compound, space group, theory, DOS at E_F with SOC [per eV per atom]
SmIr2Si2, I4/mmm, DFT (r2SCAN), 0.39
HfPd2Zn, Fm-3m, DFT (r2SCAN), 0.49
Tl2WBr8, C2/m, r2SCAN+rVV10, 0.25
Ba5PdAu2N, Cmc21, DFT (r2SCAN), 0.58